DFT results

MACE-MPA-0 (machine-learned potential) gives orthorhombic Ru3Rh5 (Pmm2, no. 25) a shear modulus (VRH average) of 151.9 GPa, an E_VRH of 390.0 GPa, a Poisson's ratio (Hill) of 0.284, a longitudinal sound speed in the polycrystalline material of 6.428 km/s, a speed of sound (shear waves, polycrystal) of 3.532 km/s and a θ_D^el of 487.1 K.
PBEsol gives cubic HfZr3Mn4Rh4Ge4 (P-43m, no. 215) a shear modulus (VRH average) of 83.02 GPa, an E_VRH of 219.6 GPa, a maximum zone-centre phonon frequency ω_max of the modelled cell of 271.6 1/cm, an energy of mixing ΔE_mix (reference states: ZrMnRhGe and HfMnRhGe, both in space group F-43m) of -0.360 meV atom⁻¹, a Poisson's ratio (Hill) of 0.323 and a longitudinal sound speed in the polycrystalline material of 5.637 km/s.
rigid-ion Morse (force field) predicts that monoclinic Zn2ZrTiSn2O10 (Cm, no. 8) has a shear modulus (VRH average) of 72.37 GPa, an E_VRH of 187.5 GPa, a maximum zone-centre phonon frequency ω_max of the modelled cell of 1021 1/cm, an energy of mixing ΔE_mix (reference states: Zn2ZrTi3O10 and Zn2ZrSn3O10, both in space group Cm) of 4.582 meV atom⁻¹, a Poisson's ratio (Hill) of 0.295 and a longitudinal sound speed in the polycrystalline material of 6.782 km/s.
EAM (force field) predicts that orthorhombic Pd4Ni2Pt3 (Fmm2, no. 42) has a shear modulus (VRH average) of 64.17 GPa, an E_VRH of 176.6 GPa, a maximum zone-centre phonon frequency ω_max of the modelled cell of 217.2 1/cm, an energy of mixing ΔE_mix (reference states: Pd4Ni5 and Pd4Pt5, both in space group I4/mmm) of -39.98 meV atom⁻¹, a Poisson's ratio (Hill) of 0.376 and a longitudinal sound speed in the polycrystalline material of 4.638 km/s.
PET-OMat-S (machine-learned potential) predicts that orthorhombic FeCo4Pd5 (Pmmm, no. 47) has a shear modulus (VRH average) of 75.65 GPa, an E_VRH of 194.5 GPa, a maximum zone-centre phonon frequency ω_max of the modelled cell of 221.5 1/cm, a Poisson's ratio (Hill) of 0.286, a longitudinal sound speed in the polycrystalline material of 4.972 km/s and a speed of sound (shear waves, polycrystal) of 2.723 km/s.
MACE-MPA-0+D3(BJ) (machine-learned potential) gives Rh4Bi3PS4 (R3) a shear modulus (VRH average) of 58.43 GPa, an E_VRH of 153.6 GPa, a maximum zone-centre phonon frequency ω_max of the modelled cell of 313.2 1/cm, an energy of mixing ΔE_mix (reference states: RhBiS and RhPS, both in space group P213) of 58.07 meV atom⁻¹, a Poisson's ratio (Hill) of 0.314 and a longitudinal sound speed in the polycrystalline material of 4.885 km/s.
PET-MAD-S 1.6+D3(BJ) (machine-learned potential) gives CaSb2F12 (P-1) a shear modulus (VRH average) of 10.14 GPa, an E_VRH of 25.79 GPa and a Poisson's ratio (Hill) of 0.272.
SevenNet-0 (machine-learned potential) gives tetragonal V12ZnHg3N2 (I4mm, no. 107) a shear modulus (VRH average) of 43.96 GPa, an E_VRH of 121.1 GPa, a maximum zone-centre phonon frequency ω_max of the modelled cell of 526.4 1/cm, an energy of mixing ΔE_mix (reference states: V6Zn2N and V6Hg2N, both in space group P4/mmm) of -16.32 meV atom⁻¹, a Poisson's ratio (Hill) of 0.378 and a longitudinal sound speed in the polycrystalline material of 5.049 km/s.